Calculations on Nb₄Mn₂In₅ (space group P2/m, no. 10) with r2SCAN yield a D(EF) of 0.43 per eV per atom.